orthorhombic Ta2V2C3N [Fmm2]
functional: PBE
mean distance from C to its 6 nearest neighbours: 2.193 Å

orthorhombic Nb8CN5 [C222]
functional: LDA
mean distance from C to its 6 nearest neighbours: 2.147 Å

SnGeCSiO8 [Imm2]
functional: PBEsol
mean distance from C to its 6 nearest neighbours: 2.245 Å

orthorhombic Hf2Ti2NbC4N [Imm2]
functional: r2SCAN
mean distance from C to its 6 nearest neighbours: 2.234 Å